DFT results

[r2SCAN+U+rVV10] NiPdCl6 (space group P-31c): EFG tensor eigenvalue V_zz for Ni = 0.38 ×10²¹ V/m², EFG asymmetry parameter η at the Ni site = 0.01, modulus of the nickel nuclear quadrupole coupling e²Qq/h = 1.49 MHz, maximum nickel nuclear quadrupole resonance (NQR) frequency = 0.743 MHz, EFG tensor eigenvalue V_zz for Cl = 24.0 ×10²¹ V/m², EFG asymmetry parameter η at the Cl site = 0.60
[r²SCAN] eta-AuSn4 (space group Ccce): average atomic basin volume of gold from Bader analysis = 24.6 Å3, average atomic basin volume of tin from Bader analysis = 25.7 Å3